First-principles data

| compound | space group | case | functional | cubic forces at classical thermal displacements percent of harmonic | four phonon percent of heat carrying phonons scattering | tunnelling percent of conductivity |
|---|---|---|---|---|---|---|
| Mn$_2$TiS$_4$ | Cm | 300 K | r2SCAN | 20 | 7 | 13 |